DFT results

* hydroxylated monoclinic HfO$_2$($\bar{1}$11), with 2.3 terminal OH, 2.3 bridging OH and 2.3 H$_2$O per nm², reaction O-H* + TiCl4 → O-TiCl3* + HCl (first ligand exchange), in-plane supercell area of 1.31 nm²: r²SCAN+rVV10 (remark: other bonds change too) d(Ti–O) of the new bond in the product 1.70 Å
* hexagonal Hf (hafnium) (space group P6$_3$/mmc), substitutional Os solute on the Hf site at the (0001) deformation fault (I2): DFT-r2SCAN nearest-neighbour distance of Os at the site closest to the fault plane 2.623 Å, nearest-neighbor distance of Os far from the fault 2.659 Å, ΔV$_{rel}$ at a site remote from the fault plane -8.1 Å³